DFT results

Crystal  System  Method  Remark  Log10 of the uptake rate on Mo(110) over that on Si3N4 (150 °C)  Log10 of the uptake rate on Mo(110) over that on Si3N4 (250 °C)  Log10 of the uptake rate on Mo(110) over that on Si3N4 (350 °C)
Mo(110) (bare) against a-Si3N4 terminated by NH2 at 4.3 per nm² and NH at 4.3 per nm²  initial uptake of bis(cyclopentadienyl)dihydridomolybdenum after the inhibitor bis(dimethylamino)dimethylsilane (100 Pa; a full layer wherever it stays), 10 Pa precursor partial pressure  transition-state theory on r2SCAN+rVV10 (no better than guessing on published processes)  this method missed its lab check on sticking probabilities; first steps on ideal surfaces, not a film's selectivity; one patch of a glass that a learned potential made; the slab has a lower form; this approach missed its lab check on selectivity; uptake on Mo(110) is rough  8.8  7.2  6.2